{"compound": "Y4Mn5Al3", "space_group": "C2/m", "method": "r2SCAN+rVV10", "ρ [g cm⁻³]": 4.93, "energy relative to competing phases [meV atom⁻¹]": 5, "cohesive energy (E_coh) [eV/atom]": 4.13, "total density of states (TDOS) at E_F [per eV per atom]": 0.77}
{"compound": "NaCo3S4", "space_group": "P-3m1", "method": "r2SCAN", "ρ [g cm⁻³]": 4.04, "cohesive energy (E_coh) [eV/atom]": 4.04}
{"compound": "Li3BaAgS3", "space_group": "Pmm2", "method": "HSE06", "average volume per atom [Å^3/atom]": 19.3}
{"compound": "ordered Ta0.5Nb0.5B", "space_group": "I41md", "method": "PBE", "ρ [g cm⁻³]": 10.75, "energy relative to competing phases [meV atom⁻¹]": 21, "cohesive energy (E_coh) [eV/atom]": 7.70, "total density of states (TDOS) at E_F [per eV per atom]": 0.26}
{"compound": "CsPtTl", "space_group": "Pnma", "method": "PBE", "ρ [g cm⁻³]": 9.44, "energy relative to competing phases [meV atom⁻¹]": 15, "cohesive energy (E_coh) [eV/atom]": 2.83, "total density of states (TDOS) at E_F [per eV per atom]": 0.27}
{"compound": "LaMnSn2", "space_group": "P4/nmm", "method": "r2SCAN", "formation enthalpy [eV/atom]": -0.53}
{"compound": "Pt2COCl4", "space_group": "P-1", "method": "r2SCAN+D4", "average volume per atom [Å^3/atom]": 22.3}
{"compound": "CsNiCoF7", "space_group": "P4mm", "method": "r2SCAN+U", "average volume per atom [Å^3/atom]": 14.8}
{"compound": "Mn4CoSb4", "space_group": "P-6m2", "method": "r2SCAN", "net magnetization [Bohr magnetons per atom]": 1.77}
{"compound": "CsCuO2", "space_group": "C2/c", "method": "r2SCAN+U", "net magnetization [Bohr magnetons per atom]": 0.00}
{"compound": "ThFe3B2", "space_group": "P6/mmm", "method": "r2SCAN", "remark": "the magnetic order is undecided", "highest magnetic moment on any atom [Bohr magnetons]": 2.19, "saturation magnetization [T]": 0.00, "abs(P(E_F)) [%]": 0.0, "min(E_non-FM) − E_FM [meV per magnetic atom]": -22}
{"compound": "K2AgFeCl6", "space_group": "P21/c", "method": "r2SCAN+rVV10", "ρ [g cm⁻³]": 3.10, "energy relative to competing phases [meV atom⁻¹]": -9, "cohesive energy (E_coh) [eV/atom]": 3.34}